First-principles data

At the PBEsol level, Eu2HFCl2 in P2_1/m (2 + 2 superlattice) shows a volume of 18 Å³/atom.
According to WC, ordered ZnSe0.5S0.5 in P3m1 (2 + 2 superlattice) has a theoretical band gap of 1.3 eV.
At the r2SCAN level, ordered Hf0.25Zr0.25Ti0.5N in P2/m shows a density of states within about 0.4 eV of the Fermi level of 0.387 states/eV per atom.
According to HSE06, ordered Ba0.5Sr0.5LaNO in R3m (1 + 1 superlattice) has a theoretical band gap of 2.1 eV.